DFT results

## Sr2Hg2PbBi [P3m1]
HSE results
theoretical E_gap: 0.00 eV

## GaAlCl4 [I-42m]
HSE results
theoretical E_gap: 4.95 eV

## NaAlSiS4 [I-4]
HSE results
theoretical E_gap: 5.12 eV

## KCuS [P63/mmc]
DD-r2SCANH with spin-orbit coupling results
theoretical E_gap: 2.12 eV

## VSbO4 [I41/amd]
HSE results
theoretical E_gap: 2.30 eV

## RbAg3Nb4O12 [Pm]
HSE results
theoretical E_gap: 3.22 eV

## Cd2OF2 [P-4m2]
HSE results
theoretical E_gap: 1.82 eV

## Cs3AuSn4 [Pmmn]
HSE results
theoretical E_gap: 1.07 eV

## Na2HgTiO4 [P2/c]
r²SCAN results
theoretical E_gap: 3.03 eV

## Hf3Zr3N [R3]
r²SCAN results
theoretical E_gap: 0.00 eV

## LuRuC [P42/mmc]
r2SCAN+rVV10 results
theoretical E_gap: 0.00 eV

## KAg3S2 [P-3m1]
HSE results
theoretical E_gap: 2.59 eV

## K2PbH2S3 [P1]
DD-RSH-CAM with spin-orbit coupling results
theoretical E_gap: 3.29 eV

## CsNaRhH5 [Pmm2]
r²SCAN results
theoretical E_gap: 0.93 eV

## AgAlP2S6 [C2]
HSE results
theoretical E_gap: 2.74 eV

## SbTeI [F-43m]
HSE results
theoretical E_gap: 1.68 eV
experiment: SbTeI (phase not stated): optical gap 1.28 eV (in the basal plane, E perpendicular to c)